WC run on Zn₃Zr (0001) [No. 194], 8.6 Å film finished: theoretical electronic band gap = 0.00 eV
r2SCAN+D3(BJ) run on chalcopyrite CuAlSe2 [I-42d], Ta substituting for Cu, 1 in 8 finished: theoretical largest eigenvalue gap in the neighborhood of the Fermi level = 0.527 eV, theoretical electronic gap between occupied and empty levels = 0.000 eV [observed: undoped CuAlSe2 (chalcopyrite, I-42d): band gap 2.67 eV]
TASK run on MgC₅P₂H₁₆O₉Cl₂ [No. 2], neutral C vacancy (site 3 of 5), 70-atom cell finished: theoretical largest eigenvalue gap in the neighborhood of the Fermi level = 5.702 eV, theoretical electronic gap between occupied and empty levels = 5.702 eV
rVV10 run on 1T-titanium ditelluride [No. 164], Zr substitutional on Ti, 1 in 9 finished: average DOS within approximately ±0.4 eV of the Fermi level = 0.562 states/eV per atom
SevenNet-l3i5 (machine-learned potential) run on ZnCd₂MgSe₄ (112̄0) [No. 156], 8.4 Å film finished: specific surface energy = 0.28 J m-2
PBEsol run on HgIn4P4S [R3m], Sb substituting for S, 1 in 4 finished: substitution energy E_sub = 1.72 eV
HSE06 run on Ti2W5C3N4 [P3m1], P substituting for N (site 2 of 4), 25% P finished: average DOS within approximately ±0.4 eV of the Fermi level = 0.275 states/eV per atom
PET-MAD-S 1.6 (machine-learned potential) run on AuPtCuCa₆ [No. 149] finished: B_0 = 31 GPa
r2SCAN run on Au₅Sr₄Ge₃ [No. 8], neutral Au vacancy (site 1 of 5), 36-atom cell, from the pure elements finished: E_f = 1.16 eV
HSE06 run on Sn₃AlCa₄ (101) [No. 140], 10.6 Å film finished: theoretical electronic band gap = 0.43 eV
HSE06 run on TaSc₈ (001) [No. 139], 9.0 Å film finished: electron work function = 3.15 eV
LDA run on HgPF₆Br [No. 1], two-dimensional crystal, 2 layers (remark: doubtful) finished: VBM depth below vacuum = 10.20 eV